Computed values

PET-MAD-S 1.6 (machine-learned potential) gives Sn6SiC (P3m1) (remark: without LO-TO splitting) an ω_max(Γ) of 544 1/cm. EAM (force field) gives Al2Co5Ni (I4/mmm) (remark: without LO-TO splitting) an ω_max(Γ) of 343 1/cm. PET-OMat-S (machine-learned potential) predicts that La3 Sn2 Tl4 (#12) (remark: without LO-TO splitting) has an ω_max(Γ) of 125 1/cm. MACE-MPA-0 (machine-learned potential) predicts that Cd6 Te7 Zn1 (#160) (remark: without LO-TO splitting) has an ω_max(Γ) of 165 1/cm. SevenNet-l3i5 (machine-learned potential) gives Zr2HgAl (P4/mmm) (remark: without LO-TO splitting) an ω_max(Γ) of 316 1/cm. MACE-MPA-0 (machine-learned potential) gives I6 K2 Ta1 (#225) (remark: without LO-TO splitting) an ω_max(Γ) of 150 1/cm. r²SCAN predicts that CdGe4Se5 (I4/mmm) (remark: without LO-TO splitting) has an ω_max(Γ) of 172 1/cm. GGA-PBEsol predicts that RhNiCu3Al5 (P4mm) (remark: without LO-TO splitting) has an ω_max(Γ) of 377 1/cm.